* Sc6Cu7Zn16 (Fm-3m, No. 225): r2SCAN principal component of the electric field gradient at the scandium site 3.11 ×10²¹ V/m², EFG asymmetry (Sc) 0.00, modulus of the scandium nuclear quadrupole coupling e²Qq/h 16.6 MHz, Sc NQR frequency ν_NQR (highest line) 3.55 MHz
* InVF4 (C2/c, No. 15): r²SCAN+U principal component of the electric field gradient at the indium site -5.34 ×10²¹ V/m², EFG asymmetry (In) 0.23, modulus of the indium nuclear quadrupole coupling e²Qq/h 99.8 MHz, In NQR frequency ν_NQR (highest line) 16.6 MHz, principal component of the electric field gradient at the vanadium site -7.79 ×10²¹ V/m², EFG asymmetry (V) 0.52
* Y2FeIrGa4 (Amm2, No. 38): r2SCAN principal component of the electric field gradient at the iron site 5.51 ×10²¹ V/m², EFG asymmetry (Fe) 0.26
* Ba2Sr8Ir (C2/m, No. 12): r2SCAN principal component of the electric field gradient at the barium site -1.15 ×10²¹ V/m², EFG asymmetry (Ba) 0.59, modulus of the barium nuclear quadrupole coupling e²Qq/h 6.54 MHz, Ba NQR frequency ν_NQR (highest line) 3.45 MHz
* Sc2NbZn6 (P6/mmm, No. 191): r2SCAN principal component of the electric field gradient at the scandium site -3.35 ×10²¹ V/m², EFG asymmetry (Sc) 0.00, modulus of the scandium nuclear quadrupole coupling e²Qq/h 17.8 MHz, Sc NQR frequency ν_NQR (highest line) 3.82 MHz, principal component of the electric field gradient at the niobium site -13.9 ×10²¹ V/m², EFG asymmetry (Nb) 0.00
* BaSrSi2 (Pmc21): r2SCAN principal component of the electric field gradient at the barium site -7.87 ×10²¹ V/m², EFG asymmetry (Ba) 0.60, modulus of the barium nuclear quadrupole coupling e²Qq/h 44.9 MHz, Ba NQR frequency ν_NQR (highest line) 23.8 MHz, principal component of the electric field gradient at the strontium site 5.70 ×10²¹ V/m², EFG asymmetry (Sr) 0.19
* Cs2MnZrSe4 (Fddd): r²SCAN+rVV10 principal component of the electric field gradient at the selenium site 7.38 ×10²¹ V/m², EFG asymmetry (Se) 0.55
* SrRh5P3 (Cmcm, No. 63): r2SCAN principal component of the electric field gradient at the strontium site 1.85 ×10²¹ V/m², EFG asymmetry (Sr) 0.29, modulus of the strontium nuclear quadrupole coupling e²Qq/h 13.7 MHz, Sr NQR frequency ν_NQR (highest line) 2.26 MHz
* Tl2PbHgO2 (P21/m): r²SCAN+rVV10 principal component of the electric field gradient at the lead site -23.4 ×10²¹ V/m², EFG asymmetry (Pb) 0.03, principal component of the electric field gradient at the oxygen site 0.98 ×10²¹ V/m², EFG asymmetry (O) 0.73, modulus of the oxygen nuclear quadrupole coupling e²Qq/h 0.604 MHz, O NQR frequency ν_NQR (highest line) 0.167 MHz
* Tl5Mg3Br12 (P-62m): r²SCAN+rVV10 principal component of the electric field gradient at the magnesium site -0.25 ×10²¹ V/m², EFG asymmetry (Mg) 0.40, modulus of the magnesium nuclear quadrupole coupling e²Qq/h 1.20 MHz, Mg NQR frequency ν_NQR (highest line) 0.350 MHz
* RbYPo2 (R-3m): r²SCAN+rVV10 principal component of the electric field gradient at the polonium site -0.54 ×10²¹ V/m², EFG asymmetry (Po) 0.00
* TaRh6In5 (Cmmm, No. 65): r2SCAN principal component of the electric field gradient at the tantalum site -3.62 ×10²¹ V/m², EFG asymmetry (Ta) 0.65, modulus of the tantalum nuclear quadrupole coupling e²Qq/h 278 MHz, Ta NQR frequency ν_NQR (highest line) 56.9 MHz
* Sr2GeS4 (Pnma): r²SCAN+rVV10 principal component of the electric field gradient at the germanium site -1.49 ×10²¹ V/m², EFG asymmetry (Ge) 0.55, modulus of the germanium nuclear quadrupole coupling e²Qq/h 7.08 MHz, Ge NQR frequency ν_NQR (highest line) 1.15 MHz
* Y3Pd7Ge2 (I4/mmm, No. 139): r2SCAN principal component of the electric field gradient at the germanium site -2.44 ×10²¹ V/m², EFG asymmetry (Ge) 0.00, modulus of the germanium nuclear quadrupole coupling e²Qq/h 11.6 MHz, Ge NQR frequency ν_NQR (highest line) 1.93 MHz
* C6H8Cl2CuN4 (P-1, No. 2): r²SCAN+rVV10 principal component of the electric field gradient at the copper site -11.3 ×10²¹ V/m², EFG asymmetry (Cu) 0.08, modulus of the copper nuclear quadrupole coupling e²Qq/h 60.3 MHz, Cu NQR frequency ν_NQR (highest line) 30.2 MHz
* Y3As2S (Immm, No. 71): r2SCAN principal component of the electric field gradient at the arsenic site -0.67 ×10²¹ V/m², EFG asymmetry (As) 0.50, modulus of the arsenic nuclear quadrupole coupling e²Qq/h 5.06 MHz, As NQR frequency ν_NQR (highest line) 2.63 MHz, principal component of the electric field gradient at the sulfur site 0.71 ×10²¹ V/m², EFG asymmetry (S) 0.19
* Sc6Ru5Zn (Immm): r2SCAN principal component of the electric field gradient at the zinc site 1.80 ×10²¹ V/m², EFG asymmetry (Zn) 0.18, modulus of the zinc nuclear quadrupole coupling e²Qq/h 5.31 MHz, Zn NQR frequency ν_NQR (highest line) 1.58 MHz
* CaIrZnGa (Cmc21, No. 36): r2SCAN principal component of the electric field gradient at the calcium site -3.44 ×10²¹ V/m², EFG asymmetry (Ca) 0.86, modulus of the calcium nuclear quadrupole coupling e²Qq/h 3.39 MHz, Ca NQR frequency ν_NQR (highest line) 0.669 MHz, principal component of the electric field gradient at the zinc site 4.76 ×10²¹ V/m², EFG asymmetry (Zn) 0.35
* VCrB4 (Immm, No. 71): r2SCAN principal component of the electric field gradient at the vanadium site -0.28 ×10²¹ V/m², EFG asymmetry (V) 0.41, modulus of the vanadium nuclear quadrupole coupling e²Qq/h 0.355 MHz, V NQR frequency ν_NQR (highest line) 0.075 MHz, principal component of the electric field gradient at the chromium site -2.31 ×10²¹ V/m², EFG asymmetry (Cr) 0.38
* Sr3GeS4 (Pmm2, No. 25): r²SCAN+rVV10 principal component of the electric field gradient at the germanium site 4.96 ×10²¹ V/m², EFG asymmetry (Ge) 0.03, modulus of the germanium nuclear quadrupole coupling e²Qq/h 23.5 MHz, Ge NQR frequency ν_NQR (highest line) 3.92 MHz
* La5Sn2N2 (P4/mmm): r²SCAN+rVV10 principal component of the electric field gradient at the nitrogen site -0.34 ×10²¹ V/m², EFG asymmetry (N) 0.00, modulus of the nitrogen nuclear quadrupole coupling e²Qq/h 0.169 MHz, N NQR frequency ν_NQR (highest line) 0.126 MHz
* LaAuIn6 (P4/mmm, No. 123): r2SCAN principal component of the electric field gradient at the lanthanum site 3.11 ×10²¹ V/m², EFG asymmetry (La) 0.00, modulus of the lanthanum nuclear quadrupole coupling e²Qq/h 15.5 MHz, La NQR frequency ν_NQR (highest line) 3.32 MHz
* BaZnAs2O7 (P21/c, No. 14): r2SCAN principal component of the electric field gradient at the barium site -7.21 ×10²¹ V/m², EFG asymmetry (Ba) 0.84, modulus of the barium nuclear quadrupole coupling e²Qq/h 41.1 MHz, Ba NQR frequency ν_NQR (highest line) 22.9 MHz, principal component of the electric field gradient at the zinc site 5.96 ×10²¹ V/m², EFG asymmetry (Zn) 0.43
* Ag(NH3)Br (P21/m, No. 11): r²SCAN+rVV10 principal component of the electric field gradient at the bromine site 13.0 ×10²¹ V/m², EFG asymmetry (Br) 0.57, modulus of the bromine nuclear quadrupole coupling e²Qq/h 97.3 MHz, Br NQR frequency ν_NQR (highest line) 51.2 MHz